Simulation summary

We ran r2SCAN on Zr5Zn [C2/m] (remark: metallic, and in good metals electrons carry most of the heat) and found that its ratio of bulk to shear moduli (K/G) is 2.70, its longitudinal sound velocity is 4.57 km/s, its shear-wave speed c_s is 2.27 km/s, its mean sound velocity v_m is 2.55 km/s, its Debye characteristic temperature is 274 K and its minimum lattice thermal conductivity is 0.66 W m⁻¹ K⁻¹.
When Ba3CuPtO6 [C2/c] is calculated with r2SCAN, the ratio of bulk to shear moduli (K/G) is 2.26, the longitudinal sound velocity is 4.62 km/s, the shear-wave speed c_s is 2.44 km/s, the mean sound velocity v_m is 2.73 km/s, the Debye characteristic temperature is 324 K and the minimum lattice thermal conductivity is 0.84 W m⁻¹ K⁻¹.
When CuCrTe4 [P2/m] is calculated with r2SCAN+rVV10 (remark: metallic, and in good metals electrons carry most of the heat), the ratio of bulk to shear moduli (K/G) is 1.56, the longitudinal sound velocity is 3.24 km/s, the shear-wave speed c_s is 1.90 km/s, the mean sound velocity v_m is 2.11 km/s, the Debye characteristic temperature is 211 K and the minimum lattice thermal conductivity is 0.44 W m⁻¹ K⁻¹.
We ran r2SCAN on CaZnIn [P63/mmc] (remark: metallic, and in good metals electrons carry most of the heat) and found that its ratio of bulk to shear moduli (K/G) is 1.27, its longitudinal sound velocity is 4.27 km/s, its shear-wave speed c_s is 2.65 km/s, its mean sound velocity v_m is 2.92 km/s, its Debye characteristic temperature is 302 K and its minimum lattice thermal conductivity is 0.64 W m⁻¹ K⁻¹.
When Ga2Al2GeO8 [C2/m] is calculated with r2SCAN, the ratio of bulk to shear moduli (K/G) is 1.85, the longitudinal sound velocity is 7.97 km/s, the shear-wave speed c_s is 4.47 km/s, the mean sound velocity v_m is 4.97 km/s, the Debye characteristic temperature is 681 K and the minimum lattice thermal conductivity is 2.0 W m⁻¹ K⁻¹.
We ran r2SCAN on Rh2FeGe [I4/mmm] (remark: metallic, and in good metals electrons carry most of the heat) and found that its ratio of bulk to shear moduli (K/G) is 2.74, its longitudinal sound velocity is 5.65 km/s, its shear-wave speed c_s is 2.80 km/s, its mean sound velocity v_m is 3.14 km/s, its Debye characteristic temperature is 393 K and its minimum lattice thermal conductivity is 1.1 W m⁻¹ K⁻¹.
We ran r2SCAN on BaBPO5 [P3121] and found that its ratio of bulk to shear moduli (K/G) is 1.91, its longitudinal sound velocity is 6.01 km/s, its shear-wave speed c_s is 3.34 km/s, its mean sound velocity v_m is 3.72 km/s, its Debye characteristic temperature is 473 K and its minimum lattice thermal conductivity is 1.3 W m⁻¹ K⁻¹.
We ran r2SCAN on SrAgZn2 [Pmn21] (remark: metallic, and in good metals electrons carry most of the heat) and found that its ratio of bulk to shear moduli (K/G) is 2.27, its longitudinal sound velocity is 3.47 km/s, its shear-wave speed c_s is 1.83 km/s, its mean sound velocity v_m is 2.04 km/s, its Debye characteristic temperature is 214 K and its minimum lattice thermal conductivity is 0.49 W m⁻¹ K⁻¹.
When Tl4S3 [P21/c] is calculated with r2SCAN+rVV10, the ratio of bulk to shear moduli (K/G) is 2.72, the longitudinal sound velocity is 2.31 km/s, the shear-wave speed c_s is 1.15 km/s, the mean sound velocity v_m is 1.29 km/s, the Debye characteristic temperature is 126 K and the minimum lattice thermal conductivity is 0.28 W m⁻¹ K⁻¹.
We ran r2SCAN on Ag3V4S8 [Cm] and found that its ratio of bulk to shear moduli (K/G) is 2.50, its longitudinal sound velocity is 4.86 km/s, its shear-wave speed c_s is 2.49 km/s, its mean sound velocity v_m is 2.78 km/s, its Debye characteristic temperature is 312 K and its minimum lattice thermal conductivity is 0.78 W m⁻¹ K⁻¹.
We ran r2SCAN on Zr2PtAu3 [P4mm] (remark: metallic, and in good metals electrons carry most of the heat) and found that its ratio of bulk to shear moduli (K/G) is 2.78, its longitudinal sound velocity is 4.18 km/s, its shear-wave speed c_s is 2.06 km/s, its mean sound velocity v_m is 2.31 km/s, its Debye characteristic temperature is 261 K and its minimum lattice thermal conductivity is 0.66 W m⁻¹ K⁻¹.
When Ti2Fe2Ir2GaAl [P-4m2] is calculated with r2SCAN, the ratio of bulk to shear moduli (K/G) is 1.70, the longitudinal sound velocity is 6.17 km/s, the shear-wave speed c_s is 3.54 km/s, the mean sound velocity v_m is 3.94 km/s, the Debye characteristic temperature is 496 K and the minimum lattice thermal conductivity is 1.3 W m⁻¹ K⁻¹.
When HfVMn [Imma] is calculated with r2SCAN (remark: metallic, and in good metals electrons carry most of the heat), the ratio of bulk to shear moduli (K/G) is 1.60, the longitudinal sound velocity is 4.61 km/s, the shear-wave speed c_s is 2.69 km/s, the mean sound velocity v_m is 2.99 km/s, the Debye characteristic temperature is 353 K and the minimum lattice thermal conductivity is 0.88 W m⁻¹ K⁻¹.
When La2Sn5 [Cmmm] is calculated with r2SCAN (remark: metallic, and in good metals electrons carry most of the heat), the ratio of bulk to shear moduli (K/G) is 1.72, the longitudinal sound velocity is 3.68 km/s, the shear-wave speed c_s is 2.11 km/s, the mean sound velocity v_m is 2.34 km/s, the Debye characteristic temperature is 228 K and the minimum lattice thermal conductivity is 0.47 W m⁻¹ K⁻¹.
When Ba2Ag2Sn [C2/c] is calculated with r2SCAN (remark: metallic, and in good metals electrons carry most of the heat), the ratio of bulk to shear moduli (K/G) is 2.23, the longitudinal sound velocity is 3.02 km/s, the shear-wave speed c_s is 1.60 km/s, the mean sound velocity v_m is 1.79 km/s, the Debye characteristic temperature is 170 K and the minimum lattice thermal conductivity is 0.35 W m⁻¹ K⁻¹.
When CuCdAlS3 [Cm] is calculated with r2SCAN, the ratio of bulk to shear moduli (K/G) is 2.75, the longitudinal sound velocity is 5.28 km/s, the shear-wave speed c_s is 2.61 km/s, the mean sound velocity v_m is 2.93 km/s, the Debye characteristic temperature is 319 K and the minimum lattice thermal conductivity is 0.78 W m⁻¹ K⁻¹.
When SrCo2V2O8 [I41cd] is calculated with r2SCAN+U, the ratio of bulk to shear moduli (K/G) is 2.07, the longitudinal sound velocity is 5.82 km/s, the shear-wave speed c_s is 3.15 km/s, the mean sound velocity v_m is 3.52 km/s, the Debye characteristic temperature is 455 K and the minimum lattice thermal conductivity is 1.3 W m⁻¹ K⁻¹.
We ran r2SCAN on Mg2AgGa3 [Pmm2] (remark: metallic, and in good metals electrons carry most of the heat) and found that its ratio of bulk to shear moduli (K/G) is 3.48, its longitudinal sound velocity is 4.01 km/s, its shear-wave speed c_s is 1.83 km/s, its mean sound velocity v_m is 2.06 km/s, its Debye characteristic temperature is 234 K and its minimum lattice thermal conductivity is 0.62 W m⁻¹ K⁻¹.
We ran r2SCAN+rVV10 on SrSn5Se6 [C2/m] and found that its ratio of bulk to shear moduli (K/G) is 2.27, its longitudinal sound velocity is 3.75 km/s, its shear-wave speed c_s is 1.98 km/s, its mean sound velocity v_m is 2.21 km/s, its Debye characteristic temperature is 218 K and its minimum lattice thermal conductivity is 0.47 W m⁻¹ K⁻¹.
When Fe4NiPt3 [C2/m] is calculated with r2SCAN (remark: metallic, and in good metals electrons carry most of the heat), the ratio of bulk to shear moduli (K/G) is 2.56, the longitudinal sound velocity is 4.86 km/s, the shear-wave speed c_s is 2.46 km/s, the mean sound velocity v_m is 2.76 km/s, the Debye characteristic temperature is 347 K and the minimum lattice thermal conductivity is 0.97 W m⁻¹ K⁻¹.
We ran r2SCAN on Y3BiO6 [R-3] and found that its ratio of bulk to shear moduli (K/G) is 2.51, its longitudinal sound velocity is 5.94 km/s, its shear-wave speed c_s is 3.03 km/s, its mean sound velocity v_m is 3.39 km/s, its Debye characteristic temperature is 405 K and its minimum lattice thermal conductivity is 1.1 W m⁻¹ K⁻¹.
When Mg4RhZn3 [P4/mmm] is calculated with r2SCAN (remark: metallic, and in good metals electrons carry most of the heat), the ratio of bulk to shear moduli (K/G) is 2.19, the longitudinal sound velocity is 4.83 km/s, the shear-wave speed c_s is 2.57 km/s, the mean sound velocity v_m is 2.88 km/s, the Debye characteristic temperature is 337 K and the minimum lattice thermal conductivity is 0.86 W m⁻¹ K⁻¹.
We ran r2SCAN on Ca3Fe2Ge4 [C2/m] (remark: metallic, and in good metals electrons carry most of the heat) and found that its ratio of bulk to shear moduli (K/G) is 1.43, its longitudinal sound velocity is 4.98 km/s, its shear-wave speed c_s is 3.00 km/s, its mean sound velocity v_m is 3.31 km/s, its Debye characteristic temperature is 360 K and its minimum lattice thermal conductivity is 0.81 W m⁻¹ K⁻¹.
When ZrNbTe3 [C2/m] is calculated with r2SCAN+rVV10 (remark: metallic, and in good metals electrons carry most of the heat), the ratio of bulk to shear moduli (K/G) is 1.54, the longitudinal sound velocity is 4.44 km/s, the shear-wave speed c_s is 2.62 km/s, the mean sound velocity v_m is 2.90 km/s, the Debye characteristic temperature is 296 K and the minimum lattice thermal conductivity is 0.63 W m⁻¹ K⁻¹.
We ran r2SCAN on Ti5FeCo6 [Immm] (remark: metallic, and in good metals electrons carry most of the heat) and found that its ratio of bulk to shear moduli (K/G) is 1.76, its longitudinal sound velocity is 6.52 km/s, its shear-wave speed c_s is 3.71 km/s, its mean sound velocity v_m is 4.12 km/s, its Debye characteristic temperature is 522 K and its minimum lattice thermal conductivity is 1.4 W m⁻¹ K⁻¹.
We ran r2SCAN on TiNbVMo [F-43m] (remark: metallic, and in good metals electrons carry most of the heat) and found that its ratio of bulk to shear moduli (K/G) is 2.84, its longitudinal sound velocity is 5.74 km/s, its shear-wave speed c_s is 2.81 km/s, its mean sound velocity v_m is 3.16 km/s, its Debye characteristic temperature is 371 K and its minimum lattice thermal conductivity is 0.99 W m⁻¹ K⁻¹.
When C2H6N4S [P-1] is calculated with r2SCAN+rVV10, the ratio of bulk to shear moduli (K/G) is 3.41, the longitudinal sound velocity is 3.64 km/s, the shear-wave speed c_s is 1.67 km/s, the mean sound velocity v_m is 1.88 km/s, the Debye characteristic temperature is 257 K and the minimum lattice thermal conductivity is 0.82 W m⁻¹ K⁻¹.
We ran r2SCAN on LiRuF6 [R-3] and found that its ratio of bulk to shear moduli (K/G) is 0.97, its longitudinal sound velocity is 3.46 km/s, its shear-wave speed c_s is 2.28 km/s, its mean sound velocity v_m is 2.49 km/s, its Debye characteristic temperature is 321 K and its minimum lattice thermal conductivity is 0.84 W m⁻¹ K⁻¹.
We ran r2SCAN on Hf3Ir2Sn3 [P-62m] (remark: metallic, and in good metals electrons carry most of the heat) and found that its ratio of bulk to shear moduli (K/G) is 2.33, its longitudinal sound velocity is 4.17 km/s, its shear-wave speed c_s is 2.18 km/s, its mean sound velocity v_m is 2.44 km/s, its Debye characteristic temperature is 268 K and its minimum lattice thermal conductivity is 0.65 W m⁻¹ K⁻¹.
When MgZr2Ir2 [Immm] is calculated with r2SCAN (remark: metallic, and in good metals electrons carry most of the heat), the ratio of bulk to shear moduli (K/G) is 3.67, the longitudinal sound velocity is 4.51 km/s, the shear-wave speed c_s is 2.02 km/s, the mean sound velocity v_m is 2.28 km/s, the Debye characteristic temperature is 256 K and the minimum lattice thermal conductivity is 0.68 W m⁻¹ K⁻¹.
We ran r2SCAN on Sr2PdPtGa4 [Amm2] (remark: metallic, and in good metals electrons carry most of the heat) and found that its ratio of bulk to shear moduli (K/G) is 2.25, its longitudinal sound velocity is 3.66 km/s, its shear-wave speed c_s is 1.93 km/s, its mean sound velocity v_m is 2.16 km/s, its Debye characteristic temperature is 231 K and its minimum lattice thermal conductivity is 0.54 W m⁻¹ K⁻¹.
When V6Mo5Pt [Immm] is calculated with r2SCAN (remark: metallic, and in good metals electrons carry most of the heat), the ratio of bulk to shear moduli (K/G) is 2.40, the longitudinal sound velocity is 6.29 km/s, the shear-wave speed c_s is 3.26 km/s, the mean sound velocity v_m is 3.65 km/s, the Debye characteristic temperature is 448 K and the minimum lattice thermal conductivity is 1.2 W m⁻¹ K⁻¹.